SiO2 (P6222) was studied in BKS (force field), where its energy relative to the I41/amd structure equals -219.2 meV/atom.